Simulation summary

At the r2SCAN+rVV10 level, a freestanding (011)-oriented monoclinic Hf0.5Zr0.5O2 (P21/c) thin film with a thickness of 16 cation layers (Hf and Zr in alternate planes, bare) (remark: not checked against measurements) shows an avg. cation Bader charge, cation layer no. 13 from higher-vacuum-level surface of 2.66 e, an avg. cation Bader charge, cation layer no. 14 from higher-vacuum-level surface of 2.66 e, an avg. cation Bader charge, cation layer no. 15 from higher-vacuum-level surface of 2.65 e and an avg. cation Bader charge, cation layer no. 16 from higher-vacuum-level surface of 2.59 e.